DFT results

α-In2Se3-type AlInS2Se monolayer, atomic planes S/Al/Se/In/S from bottom to top, polar form: 4-fold metal down, uniform switching, fixed cell, starting 4-fold down and 6-fold up, s = path length over all atoms
functional: r2SCAN+rVV10
remark: not checked against measurements
middle-anion height above the mean metal plane at s = 0.36 Å: 0.24 Å
middle-anion height above the mean metal plane at s = 0.72 Å: 0.21 Å
middle-anion height above the mean metal plane at s = 1.09 Å: 0.17 Å
middle-anion height above the mean metal plane at s = 1.45 Å: 0.10 Å
middle-anion height above the mean metal plane at s = 1.81 Å: 0.03 Å
middle-anion height above the mean metal plane at s = 2.19 Å: -0.06 Å